Computed values

ordered Mg₀.₇₅Zn₀.₂₅Se (space group I4̄2m, #121)
functional: MS-B86bl
directionally averaged hole effective mass (harmonic mean): 0.501 mₑ

GaB2As2Sb (space group P3m1)
functional: r2SCAN+rVV10
directionally averaged hole effective mass (harmonic mean): 0.179 mₑ

Hf₂Cl₄IBr₃ (space group P1, #1)
functional: rVV10
remark: doubtful
directionally averaged hole effective mass (harmonic mean): 2.051 mₑ

Sr₄CdPbP₂As₂ (space group Pm, #6)
functional: r²SCAN
directionally averaged hole effective mass (harmonic mean): 0.323 mₑ